Computed values

According to r2SCAN-D4//ωB97X-D3(BJ), the gas-phase ligand exchange Al(N(CH3)2)3 + AlH3 → AlH(N(CH3)2)2 + AlH2(N(CH3)2) (remark: not checked against measurements) has a ΔrH(298 K) of -25.5 kJ mol⁻¹.
According to PBE0-D3(BJ), the gas-phase reaction Ag(NMe2) → AgH + MeN=CH2 (remark: not checked against measurements) has a ΔH_rxn at 298 K of 42.9 kJ mol⁻¹ and a reaction entropy ΔSr (298 K, 1 bar) of 142 J/(mol K).
At the ωB97M-V//PBE0-D3(BJ) level, the gas-phase reaction TaI5 + NH3 → TaI4(NH2) + HI (remark: not checked against measurements) shows a ΔH_rxn at 298 K of 3.3 kJ mol⁻¹, a ΔG_rxn at 298 K and 1 bar of 1 kJ mol⁻¹, a ΔG_rxn at 500 K and 1 bar of -2 kJ mol⁻¹ and a ΔG_rxn at 700 K and 1 bar of -6 kJ mol⁻¹.
According to ωB97M(2)//PBE0-D3(BJ), the gas-phase reaction AlMe3 + HF → AlMe2F + CH4 has a ΔH_rxn at 298 K of -196.8 kJ mol⁻¹.
According to CCSD(T)//PBE0-D3(BJ), the gas-phase reaction SiMe3(nPr) → SiHMe3 + propene (remark: not checked against measurements) has a ΔH_rxn at 298 K of 114.5 kJ mol⁻¹.
At the r2SCAN-D4//PBE0-D3(BJ) level, the gas-phase reaction Ti(CH3)2Cp2 → TiCp2 + C2H6 (remark: not checked against measurements) shows a ΔrH(298 K) of 33.5 kJ mol⁻¹.
According to CCSD(T)//ωB97X-D3(BJ), the gas-phase ligand-exchange reaction NbF5 + AlH(CH3)2 → NbHF4 + Al(CH3)2F (remark: not checked against measurements) has a ΔrH(298 K) of -38.8 kJ mol⁻¹.
According to ωB97M(2)//PBE0-D3(BJ), the gas-phase reaction B(OEt)3 → BH(OEt)2 + MeCHO (remark: not checked against measurements) has a ΔH_rxn at 298 K of 184.0 kJ mol⁻¹.
At the r2SCAN-D4//ωB97X-D3(BJ) level, the gas-phase protolysis TaF5 + CH3CH(CH3)OH → Ta(CH3CH(CH3)O)F4 + HF (remark: the same calculation in ωB97M-V missed its lab check on transition metals' reaction enthalpies) shows a ΔrH(298 K) of 6.0 kJ mol⁻¹.
At the r2SCAN+rVV10//PBE0-D3(BJ) level, the gas-phase reaction Ru(CO)4 → Ru(CO)3 + CO (remark: not checked against measurements) shows a ΔrH(298 K) of 186.3 kJ mol⁻¹.
According to r2SCAN-D4//PBE0-D3(BJ), the gas-phase reaction Co(acac)2 → Co(acac)(CH3) + CH3C(O)CHCO (acac: acetylacetonate) (remark: not checked against measurements) has a ΔrH(298 K) of 301.5 kJ mol⁻¹.
At the rev-vdW-DF2//PBE0-D3(BJ) level, the gas-phase reaction CH3N(CH3)CHCHN(CH3)CH3 → CH3N(CH3)CHCHNCH3 + CH3 shows a ΔrH(298 K) of 230.0 kJ mol⁻¹.
At the RPBE//PBE0-D3(BJ) level, the gas-phase reaction Ru(CH2CHCH2)2(cod) → Ru(cod) + CH2CHCH2CH2CHCH2 (cod: 1,5-cyclooctadiene) (remark: not checked against measurements) shows a ΔrH(298 K) of 168.5 kJ mol⁻¹.
According to r2SCAN-D4//PBE0-D3(BJ), the gas-phase reaction Al(CH2CHCH2)(CH3)2 → Al(CH2CHCH)(CH3) + CH4 (remark: not checked against measurements) has a ΔrH(298 K) of 98.9 kJ mol⁻¹.
According to ωB97M-V//PBE0-D3(BJ), the gas-phase reaction Ta(N(CH3)2)5 → TaH(N(CH3)2)4 + CH3NCH2 (remark: not checked against measurements) has a ΔrH(298 K) of 156.6 kJ mol⁻¹.
According to ωB97M(2)//PBE0-D3(BJ), the gas-phase reaction SiH3CH2CHCH2 → CH3CHCH2 + SiH2 (remark: not checked against measurements) has a ΔrH(298 K) of 225.1 kJ mol⁻¹.
At the CCSD(T)//PBE0-D3(BJ) level, the gas-phase reaction Ge(OMe)4 → GeH(OMe)3 + HCHO (remark: not checked against measurements) shows a ΔH_rxn at 298 K of 128.4 kJ mol⁻¹.
At the CCSD(T)//PBE0-D3(BJ) level, the gas-phase reaction Al(hfac)I2 → AlI2 + hfac (hfac: hexafluoroacetylacetonate) (remark: not checked against measurements) shows a ΔrH(298 K) of 552.1 kJ mol⁻¹.
According to CCSD(T)//ωB97X-D3(BJ), the bimolecular oxidative-addition reaction between RhCl(PF3)(g) and NH3(g) producing RhH(NH2)Cl(PF3)(g) (remark: the same calculation in ωB97M-V missed its lab check on transition metals' reaction enthalpies; a species has a lower, rearranged form) has a ΔrH(298 K) of -56.7 kJ mol⁻¹.
According to PW6B95-D3(BJ)//ωB97X-D3(BJ), the gas-phase oxidative addition MoCp2 + CH4 → MoH(CH3)Cp2 (remark: the same calculation in ωB97M-V missed its lab check on transition metals' reaction enthalpies) has a ΔrH(298 K) of -17.2 kJ mol⁻¹.
According to RPBE//PBE0-D3(BJ), the gas-phase reaction BH2N(C(CH3)(NCH(CH3)2))(CH(CH3)2) → BH2N(C(CH3)(NCH(CH3)2))(CHCH3) + CH3 (remark: not checked against measurements) has a ΔrH(298 K) of 262.1 kJ mol⁻¹.
At the r2SCAN-D4//PBE0-D3(BJ) level, the gas-phase reaction AlBr3 + NH3 → AlBr2(NH2) + HBr (remark: not checked against measurements) shows a ΔH_rxn at 298 K of 51.9 kJ mol⁻¹.
According to r2SCAN-D4//PBE0-D3(BJ), the gas-phase reaction La(OtBu)3 + H2O → La(OH)(OtBu)2 + tBuOH (remark: not checked against measurements) has a ΔH_rxn at 298 K of 10.3 kJ mol⁻¹.
At the CCSD(T)//PBE0-D3(BJ) level, the gas-phase reaction Ti(C5Me5)(OMe)3 + H2O → Ti(C5Me5)(OH)(OMe)2 + MeOH (remark: not checked against measurements) shows a ΔH_rxn at 298 K of 13.2 kJ mol⁻¹.
At the ωB97M-V//PBE0-D3(BJ) level, the gas-phase reaction SiMe2Cl2 + H2O → SiMeCl2(OH) + CH4 shows a ΔH_rxn at 298 K of -101.1 kJ mol⁻¹, a ΔG_rxn at 298 K and 1 bar of -100 kJ mol⁻¹, a ΔG_rxn at 500 K and 1 bar of -98 kJ mol⁻¹ and a ΔG_rxn at 700 K and 1 bar of -97 kJ mol⁻¹.
According to PW6B95-D3(BJ)//ωB97X-D3(BJ), the gas-phase reaction SiCl(CH3)3 + Si(O)(OSiH3)3 → SiCl(CH2)(CH3)2 + Si(OH)(OSiH3)3 (second reactant: a molecular model of a non-bridging oxygen, which is an Si-O radical; surface modeled: silica) (remark: not checked against measurements) has a ΔrH(298 K) of -76.8 kJ mol⁻¹.
According to r2SCAN-D4//PBE0-D3(BJ), the gas-phase reaction Al(C2H5)2Cp → Al(C2H5)2 + Cp (remark: not checked against measurements) has a ΔrH(298 K) of 322.7 kJ mol⁻¹.
According to PBE0-D3(BJ), the gas-phase reaction Sb(NEtMe)3 → SbH(NEtMe)2 + MeN=CHMe (remark: not checked against measurements) has a ΔH_rxn at 298 K of 94.3 kJ mol⁻¹ and a reaction entropy ΔSr (298 K, 1 bar) of 189 J/(mol K).
At the r2SCAN-D4//ωB97X-D3(BJ) level, the homogeneous gas reaction SiH4 + GeH2 → GeH3SiH3 (bond insertion) shows a ΔrH(298 K) of -192.7 kJ mol⁻¹.
According to CCSD(T)//PBE0-D3(BJ), the gas-phase reaction SiH2Cl2 → SiHCl + HCl has a ΔH_rxn at 298 K of 276.2 kJ mol⁻¹.
At the CCSD(T)//PBE0-D3(BJ) level, the gas-phase reaction Al(OiPr)3 + H2S → Al(OiPr)2(SH) + iPrOH (remark: not checked against measurements) shows a ΔH_rxn at 298 K of 28.4 kJ mol⁻¹.
According to PBE0-D3(BJ), the gas-phase reaction BiH2(NHMe) → BiH3 + HN=CH2 (remark: not checked against measurements) has a ΔH_rxn at 298 K of 87.6 kJ mol⁻¹ and a reaction entropy ΔSr (298 K, 1 bar) of 143 J/(mol K).